[r2SCAN] indium gallium zinc oxide (No. 160), point defect As_{Zn}, modeled as ordered, charge state q = +3: distance from As to O (the 3 nearest O) = 1.72 Å, stretching force constant between As and O (the 3 nearest O) = 23.9 eV/Å², distance from As to O (the 4th nearest O) = 1.73 Å, stretching force constant between As and O (the 4th nearest O) = 21.0 eV/Å², distance from As to O (the 5th nearest O) = 2.60 Å, stretching force constant between As and O (the 5th nearest O) = -2.5 eV/Å²
[PBEsol] monoclinic gallium oxide, point defect As_{Ga}, octahedral Ga site, +2 charge state: distance from As to O (the 2 nearest O) = 1.84 Å, stretching force constant between As and O (the 2 nearest O) = 8.7 eV/Å², distance from As to O (the 3rd nearest O) = 1.85 Å, stretching force constant between As and O (the 3rd nearest O) = 7.6 eV/Å², distance from As to O (the 4th nearest O) = 1.89 Å, stretching force constant between As and O (the 4th nearest O) = 6.0 eV/Å²